DFT results

- N1 O5 Sc1 Y2 Zr1 [P21]: DFT (r2SCAN) theoretical density 5.33 g/cc, energy relative to competing phases 77 meV atom⁻¹, cohesive energy 7.13 eV atom⁻¹
- Cd2Zn3O5 [Cmc21]: DFT (r2SCAN) theoretical density 6.78 g/cc, energy relative to competing phases 28 meV atom⁻¹, cohesive energy 3.53 eV atom⁻¹
- Ag1 Sb1 Te3 [C2/m]: r2SCAN+rVV10 theoretical density 6.63 g/cc, energy relative to competing phases 60 meV atom⁻¹, cohesive energy 2.73 eV atom⁻¹, DOS at EF 0.11 per eV per atom
- Ge1 Ni1 O5 Ru1 [P-1]: r2SCAN+U theoretical density 5.87 g/cc, energy relative to competing phases 128 meV atom⁻¹
- Be2 Mn1 [Fd-3m]: DFT (r2SCAN) theoretical density 4.32 g/cc, energy relative to competing phases -119 meV atom⁻¹, cohesive energy 3.85 eV atom⁻¹, DOS at EF 0.19 per eV per atom [measured: Be2 Mn1 (P63/mmc): density = 4.494 g/cm³ (X-ray density)]
- In2 Mo1 O6 [Pbcn]: r2SCAN+rVV10 theoretical density 6.50 g/cc, cohesive energy 5.13 eV atom⁻¹
- MoPO4·H2O [C2/c]: DFT (r2SCAN) theoretical density 3.79 g/cc, energy relative to competing phases 20 meV atom⁻¹, cohesive energy 4.87 eV atom⁻¹
- Bi6 O12 Ru1 [P-1]: DFT (r2SCAN) theoretical density 9.02 g/cc, energy relative to competing phases 25 meV atom⁻¹, cohesive energy 4.06 eV atom⁻¹
- B1 Be1 W1 [P-62m]: DFT (r2SCAN) theoretical density 11.90 g/cc, energy relative to competing phases 49 meV atom⁻¹, cohesive energy 6.28 eV atom⁻¹, DOS at EF 0.33 per eV per atom
- O11 Zr18 [Cmc21], no spin: DFT (r2SCAN) theoretical density 6.82 g/cc, cohesive energy 6.82 eV atom⁻¹, DOS at EF 0.339 per eV per atom
- Pd2 S1 [P4/mmm], no spin: r2SCAN+rVV10 theoretical density 8.45 g/cc, cohesive energy 4.10 eV atom⁻¹, DOS at EF 0.59 per eV per atom
- La1 Mg3 N3 [Pnma], no spin: DFT (r2SCAN) theoretical density 4.17 g/cc, cohesive energy 4.31 eV atom⁻¹
- Ag2 Al1 Pd1 [P2/m]: DFT (r2SCAN) theoretical density 9.19 g/cc, energy relative to competing phases 59 meV atom⁻¹, cohesive energy 3.76 eV atom⁻¹, DOS at EF 0.28 per eV per atom
- Ga2 Mg3 O6 [Pmma], no spin: DFT (r2SCAN) theoretical density 4.71 g/cc, cohesive energy 5.10 eV atom⁻¹
- Al1 Co1 Mg1 Mn1 O6 [R-3]: DFT (r2SCAN) theoretical density 4.86 g/cc, energy relative to competing phases 51 meV atom⁻¹, cohesive energy 5.37 eV atom⁻¹
- In1 Mo2 Ti1 [P4mm]: DFT (r2SCAN) theoretical density 8.64 g/cc, energy relative to competing phases 108 meV atom⁻¹, cohesive energy 4.66 eV atom⁻¹, DOS at EF 0.63 per eV per atom
- Bi2 Co2 O5 [Pccn]: r2SCAN+U+rVV10 theoretical density 7.51 g/cc, energy relative to competing phases 56 meV atom⁻¹
- C2 Mn1 O6 Sr1 [P-1]: r2SCAN+U theoretical density 3.65 g/cc, energy relative to competing phases 33 meV atom⁻¹
- Al1 O5 Rh1 Zr1 [P21/c]: DFT (r2SCAN) theoretical density 6.01 g/cc, energy relative to competing phases 77 meV atom⁻¹, cohesive energy 6.27 eV atom⁻¹
- Ba2GeO3 [P213]: DFT (r2SCAN) theoretical density 4.94 g/cc, energy relative to competing phases 94 meV atom⁻¹, cohesive energy 5.18 eV atom⁻¹
- ScTaGe [I4/mmm]: DFT (r2SCAN) theoretical density 8.74 g/cc, cohesive energy 5.93 eV atom⁻¹, DOS at EF 0.673 per eV per atom
- Ge1 Se1 Tl1 [R-3m]: r2SCAN+rVV10 theoretical density 7.02 g/cc, energy relative to competing phases 221 meV atom⁻¹, cohesive energy 3.17 eV atom⁻¹, DOS at EF 0.00 per eV per atom
- Al2 O6 Ru1 [P42/mnm]: r2SCAN+U theoretical density 4.89 g/cc, energy relative to competing phases 74 meV atom⁻¹, DOS at EF 0.24 per eV per atom
- RuCu3Si3 [P-1]: DFT (r2SCAN) theoretical density 6.93 g/cc, energy relative to competing phases 98 meV atom⁻¹, cohesive energy 4.76 eV atom⁻¹, DOS at EF 0.22 per eV per atom
- Pd5 Te4 [P-3m1]: r2SCAN+rVV10 theoretical density 9.21 g/cc, energy relative to competing phases 114 meV atom⁻¹, cohesive energy 3.85 eV atom⁻¹, DOS at EF 0.52 per eV per atom
- Cd4 Cu1 O5 [I4/m]: r2SCAN+U theoretical density 7.98 g/cc, energy relative to competing phases 69 meV atom⁻¹
- As2 Hf1 Ni1 [Pnnm]: r2SCAN+rVV10 theoretical density 9.08 g/cc, energy relative to competing phases 47 meV atom⁻¹, cohesive energy 5.15 eV atom⁻¹, DOS at EF 0.36 per eV per atom
- Ag3 Ga1 I4 [Cmcm]: DFT (r2SCAN) theoretical density 5.44 g/cc, energy relative to competing phases 60 meV atom⁻¹, cohesive energy 2.39 eV atom⁻¹
- Ni2Al [P-3m1]: DFT (r2SCAN) theoretical density 7.12 g/cc, cohesive energy 4.78 eV atom⁻¹, DOS at EF 0.501 per eV per atom
- Sc2CHF [P3m1]: r2SCAN+D4 theoretical density 3.56 g/cc, energy relative to competing phases 27 meV atom⁻¹
- Nb1 Ru1 S4 [C2/c]: r2SCAN+rVV10 theoretical density 4.76 g/cc, energy relative to competing phases 72 meV atom⁻¹, cohesive energy 5.21 eV atom⁻¹
- Cu11V6O26 [P-1]: r2SCAN+U theoretical density 4.78 g/cc, energy relative to competing phases 6 meV atom⁻¹ [measured: density = 4.776 g/cm³ (fingerite, from X-ray cell)]